DFT results

[HSE06] Ti2AlN in P63/mmc, P substituting for N, 1 in 8: density of states within about 0.4 eV of the Fermi energy = 0.330 states/eV per atom
[HSE06] orthorhombic Mo₄C₃Si in Pmm2, orthorhombic: density of states within about 0.4 eV of the Fermi energy = 0.268 states/eV per atom
[OFR2] orthorhombic Ti₂Ni₃ in Cmcm, orthorhombic, substitutional Pt on the Ni site (Pt_Ni) (next to 7 Ni and 5 Ti), 16.7% Pt: density of states within about 0.4 eV of the Fermi energy = 0.769 states/eV per atom
[r²SCAN] Cr3N2 in C2/m: density of states within about 0.4 eV of the Fermi energy = 0.785 states/eV per atom
[HSE06] hexagonal MnWN₂ in P6₃/mmc, hexagonal: density of states within about 0.4 eV of the Fermi energy = 0.106 states/eV per atom, spin polarization P close to the Fermi level = 14.91 %, maximum spin magnetic moment on a single atom = 4.104 μ_B
[vdW-DF2] monoclinic Hf₄CoBi₂ in C2/c, monoclinic, substitutional Ir on the Co site (Ir_Co), 1 in 4: density of states within about 0.4 eV of the Fermi energy = 0.759 states/eV per atom
[OFR2] trigonal Ru₂Co₅Ni₃ in P3m1, trigonal, substitutional Fe on the Co site (Fe_Co) (next to 9 Co and 3 Ru), 20% Fe: density of states within about 0.4 eV of the Fermi energy = 1.180 states/eV per atom, spin polarization P close to the Fermi level = -31.13 %, maximum spin magnetic moment on a single atom = 1.782 μ_B
[rev-vdW-DF2] Ta3In in Pm-3n, neutral In-on-Ta antisite, 32-atom cell: density of states within about 0.4 eV of the Fermi energy = 1.018 states/eV per atom